DFT results

With scalar-relativistic r²SCAN, we obtain for a two-atom system of uncharged N and V in free space (lowest electronic state found, spin-unrestricted) a net number of unpaired spins (0.8 Å apart) of 2, a net number of unpaired spins (0.9 Å apart) of 2, a net number of unpaired spins (1 Å apart) of 2, a net number of unpaired spins (1.1 Å apart) of 2, a net number of unpaired spins (1.2 Å apart) of 2 and a net number of unpaired spins (1.3 Å apart) of 2.

Calculations on mode I cleavage on (100) in ruthenium monosilicide (Pm-3m, #221) (cut between atomic planes 1.46 Å apart, with Ru outermost on one side and Si on the other) with r2SCAN meta-GGA yield a density of broken bonds of 70.7 per nm² and a longitudinal elastic stiffness along the plane's normal of 543 GPa.

Calculations on Co at a (11-24)[1-100] STGB in hcp Ru (1.55 solute atoms per nm²) with RPBE (remark: the same calculation in r2SCAN missed its lab check) yield a segregation energy from its most stable site in bulk Ru (negative if bound) (most stable site) of -0.31 eV.

With HSE06 hybrid DFT, we obtain for a Ni substitutional on Ga (Ni_Ga) in ZB gallium arsenide (with the pure elements as reservoirs) (remark: a hybrid suits this metal reservoir poorly; not checked against measurements) a formation energy with Fermi level in mid gap of 1.15 eV, a most stable charge with Fermi level in mid gap of -1 e, a formation energy with Fermi level at valence band top (charge 0) of 1.47 eV, a formation energy with Fermi level at valence band top (charge -1) of 1.83 eV and a formation energy with Fermi level at valence band top (charge -2) of 3.09 eV.

Calculations on 3L GaSe (AbbA BccB CaaC) (sites lettered from the bottom, anions in capitals) with r²SCAN+rVV10 (remark: not checked against measurements) yield a calculated band gap of 1.83 eV.

Calculations on a two-atom system of uncharged Cl and Cr in free space (lowest electronic state found, head-on collision, by centre-of-mass energy) with scalar-relativistic PBE0 (remark: not checked against measurements) yield a distance of closest approach (at 1000 eV) of 0.4707 Å and a distance of closest approach (at 3000 eV) of 0.3113 Å.

Calculations on RuO4 on the rutile SnO2 (110) surface, bare (coverage 0.78 per nm², intact) with r²SCAN+rVV10 yield a deformation energy of the surface of 0.17 eV, a deformation energy of the adsorbate of 0.10 eV, an interaction energy of the deformed adsorbate and surface of -1.66 eV, a nonlocal dispersion term of the adsorption energy of -0.41 eV, a zero-point energy change on adsorption of 0.02 eV and a highest harmonic wavenumber of the adsorbate of 995 cm-1.

With r²SCAN+rVV10, we obtain for one Pd atom on free-standing monolayer 1T-PtS2 with two S vacancies, one in each face and as close as they can be (remark: not checked against measurements; the empty opening is metastable) a barrier to pass through the sheet from where it lands of 2.33 eV.